formula; symmetry; theory; transverse acoustic velocity vT in polycrystalline form [km s⁻¹]; Debye temperature from elastic constants [K]
AgPb2ClBr4; C2/m; DFT (PBEsol); 1.395; 155.5
V6CrMo3Al2; No. 107; SevenNet-l3i5 (machine-learned potential); 2.744; 379.9
La3AlGa3; No. 44; r2SCAN meta-GGA; 2.379; 263.2
Zr2TaNb2Fe; C2/m; MACE-MPA-0 (machine-learned potential); 2.306; 291.0
ZrTa3W8; No. 156; PET-OMat-S (machine-learned potential); 2.026; 260.1
ZrVMoGa4; No. 119; r2SCAN meta-GGA; 3.411; 450.9
Ga2SeTe2; No. 9; DFT (PBEsol); 1.823; 195.6
CdHg2Zn2S5; No. 8; Stillinger-Weber (force field); 2.158; 254.2
NiPtCu12; No. 2; MACE-MPA-0 (machine-learned potential); 2.286; 331.5
SrCaPtLi; Cm; PET-OMat-S (machine-learned potential); 1.679; 178.1
ordered Al0.75In0.25N; No. 38; DFT (PBEsol); 4.277; 619.0
Fe3Co5; P3m1; DFT (PBEsol); 3.432; 524.8
Zr4Ti4Cu3Ag; No. 8; PET-OMat-S (machine-learned potential); 2.594; 330.3
CaAg2SnGe; No. 63; PET-OMat-S (machine-learned potential); 1.582; 186.1
Ru3Rh3Co2; No. 166; DFT (PBEsol); 3.729; 527.4
YLuCu2C2; No. 69; PET-OMat-S (machine-learned potential); 2.812; 374.7
Y3MgZnGa; Cm; r2SCAN meta-GGA; 2.677; 307.1
NaAgTe2O7; Imma; SevenNet-0 (machine-learned potential); 3.062; 428.7
GaAlIn3BP6; Cm; PET-MAD-S 1.6+D3(BJ) (machine-learned potential); 3.159; 380.4
In3Ga2ScN6; No. 25; MACE-MPA-0 (machine-learned potential); 3.024; 414.9
K2Cd2STeSe; No. 8; DFT (PBEsol); 1.410; 149.9
Ti2NiPtAl10; No. 139; PET-OMat-S (machine-learned potential); 3.463; 455.5
Cd6ZnHg3Se2Te8; Pm; Stillinger-Weber (force field); 1.733; 181.8
Nb4RuRhAl6; No. 164; DFT (PBEsol); 3.842; 513.1
Sc2GaF9; No. 164; DFT (PBEsol); 3.937; 527.5
PdPt3Sn8; No. 221; DFT (PBEsol); 1.736; 206.4
Ga2SiGeO6; No. 157; MACE-MPA-0 (machine-learned potential); 3.603; 515.0
Nb8InHgAl2C4; No. 44; PET-OMat-S (machine-learned potential); 3.446; 457.3
FeCoRh2As4; No. 9; PET-OMat-S (machine-learned potential); 2.696; 366.3
Mo3AsP2; R32; SevenNet-l3i5 (machine-learned potential); 2.984; 402.2
Sc4Hf4CoIr3Cu4; No. 215; PET-OMat-S (machine-learned potential); 2.103; 273.9
K4AuCuAsP; Cm; MACE-MPA-0 (machine-learned potential); 1.638; 178.7